Computed values

[RPBE//r2SCAN+rVV10] bulk solid phase of CaF2 (Fm-3m), etch reaction CaF2(s) + 2 NH3(g) → CaF2(NH3)2(g) (remark: only r2SCAN+rVV10 has a lab check's verdict): total reaction energy per atom removed = 1.75 eV
[optB88-vdW//r2SCAN+rVV10] OH-terminated amorphous SiO2 (4.1 OH nm⁻²), reaction O-H* + MoOF4 → O-MoOF3* + HF at a full inhibitor layer of acetic acid (bound by AcOH + OH* → C2H3O2* + H2O; 3.4 per nm²), less one molecule per cell,, 1.45 nm² supercell (remark: not checked against measurements; one patch of a glass that a learned potential made; the slab has a lower form): transition-state energy relative to the separated reactants = 0.02 eV, activation barrier relative to the adsorbed state = 1.03 eV, shift of the transition-state energy by the inhibitor, inhibited less uninhibited surface, each at its best site = 0.56 eV, adsorbed-product state energy with respect to the isolated reactants = -0.77 eV, reaction energy between isolated reactants and isolated products = -0.10 eV
[rev-vdW-DF2] the reaction CuCl* → Cu* + Cl* on Al-terminated θ-CuAl2(001) precovered with 6.8 CH3 per nm², 1.46 nm² cell (remark: this method missed its lab check on clean surfaces' barriers; the saddle has no imaginary mode on a rigid slab; the surface itself rearranges; the layer rearranges into a higher form than its reference, and a lower one may exist): TS energy vs. gas-phase reactant = -2.37 eV
[hybrid DFT (HSE06)] monoclinic Ga2O3, interstitial copper (remark: a lower state may be missing; this method missed its lab check on levels): FWHM at 300 K of the luminescence from electron capture by a centre of charge +2 = 0.71 eV